Calculated properties

monoclinic C$_8$H$_7$BrO in #9 by r2SCAN+rVV10 -> elastic modulus c$_{44}$ 3.7 GPa, elastic modulus c$_{55}$ 5.2 GPa, elastic modulus c$_{66}$ 2.2 GPa, elastic modulus c$_{15}$ -4.1 GPa, elastic modulus c$_{25}$ -1.3 GPa, elastic modulus c$_{35}$ 1.2 GPa
orthorhombic MnRhZn$_4$ in #71 by r2SCAN -> elastic modulus c$_{11}$ 247 GPa, elastic modulus c$_{12}$ 64.6 GPa, elastic modulus c$_{13}$ 96.8 GPa, elastic modulus c$_{22}$ 272 GPa, elastic modulus c$_{23}$ 52.2 GPa, elastic modulus c$_{33}$ 245 GPa
orthorhombic YCoGe$_2$ in #63 by r2SCAN -> elastic modulus c$_{44}$ 55.7 GPa, elastic modulus c$_{55}$ 37.4 GPa, elastic modulus c$_{66}$ 32.8 GPa
C5H4LiNO3S in P-1, #2 by r2SCAN+rVV10 -> elastic modulus c$_{11}$ 52.9 GPa, elastic modulus c$_{12}$ 12.9 GPa, elastic modulus c$_{13}$ 20.1 GPa, elastic modulus c$_{22}$ 25.9 GPa, elastic modulus c$_{23}$ 13.4 GPa, elastic modulus c$_{33}$ 24.3 GPa
orthorhombic Tb$_3$OsO$_7$ in #63 by r2SCAN -> elastic modulus c$_{11}$ 302 GPa, elastic modulus c$_{12}$ 112 GPa, elastic modulus c$_{13}$ 128 GPa, elastic modulus c$_{22}$ 217 GPa, elastic modulus c$_{23}$ 64.3 GPa, elastic modulus c$_{33}$ 327 GPa
monoclinic C$_9$H$_{10}$ClNO$_3$ in #9 by r2SCAN+rVV10 (remark: elastically unstable) -> elastic modulus c$_{46}$ -2.8 GPa
MnGa2AlS6 in C2/c by r2SCAN -> elastic modulus c$_{11}$ 137 GPa, elastic modulus c$_{12}$ 45.6 GPa, elastic modulus c$_{13}$ 50.0 GPa, elastic modulus c$_{22}$ 148 GPa, elastic modulus c$_{23}$ 55.5 GPa, elastic modulus c$_{33}$ 137 GPa
orthorhombic Ca$_8$AgAl$_2$ in #71 by r2SCAN -> elastic modulus c$_{44}$ 16.1 GPa, elastic modulus c$_{55}$ 25.6 GPa, elastic modulus c$_{66}$ 20.2 GPa
tetragonal Ru$_2$NbGe in #139 by r2SCAN -> elastic modulus c$_{11}$ 327 GPa, elastic modulus c$_{12}$ 234 GPa, elastic modulus c$_{13}$ 198 GPa, elastic modulus c$_{33}$ 341 GPa, elastic modulus c$_{44}$ 82.4 GPa, elastic modulus c$_{66}$ 159 GPa
junitoite (CaZn$_2$Si$_2$O$_7$·H$_2$O) by r2SCAN -> elastic modulus c$_{44}$ 42.2 GPa, elastic modulus c$_{55}$ 48.1 GPa, elastic modulus c$_{66}$ 37.1 GPa
orthorhombic TiPd$_2$Pt$_3$ in #65 by r2SCAN -> elastic modulus c$_{11}$ 306 GPa, elastic modulus c$_{12}$ 203 GPa, elastic modulus c$_{13}$ 183 GPa, elastic modulus c$_{22}$ 311 GPa, elastic modulus c$_{23}$ 190 GPa, elastic modulus c$_{33}$ 307 GPa
triclinic Ca$_2$ZrMoO$_6$ in #2 by r2SCAN+U -> elastic modulus c$_{24}$ 16.0 GPa, elastic modulus c$_{25}$ 9.6 GPa, elastic modulus c$_{26}$ 7.4 GPa, elastic modulus c$_{34}$ 7.9 GPa, elastic modulus c$_{35}$ 12.6 GPa, elastic modulus c$_{36}$ 12.7 GPa